Simulation summary

At the r2SCAN level, AuNi7PdAgSr2 in No. 187 shows a density of states N(E) averaged over approximately E_F ± 0.4 eV of 0.830 states/eV per atom, a DOS spin polarization near E_F of -63.45 %, a largest single-site spin moment (m_max) of 0.592 μ_B and an alloy formation enthalpy from the P-6m2 parent compounds Sr2AgPdAu8 and Sr2AgPdNi8 of 16.44 meV atom⁻¹. According to r2SCAN, Pb(Ir) in IrSc6Te2 in No. 157 (1 out of 6) has a density of states N(E) averaged over approximately E_F ± 0.4 eV of 0.944 states/eV per atom. At the LDA level, H(i)^{0} in YKO2 in No. 194 (supercell of 32 atoms) (remark: doubtful) shows a total magnetic moment per cell of 0.327 μ_B and a largest single-site spin moment (m_max) of 0.065 μ_B. At the PET-OMat-S (machine-learned potential) level, Cd2Mg2Cs4SbAs3 in No. 42 shows a K_0 of 16 GPa.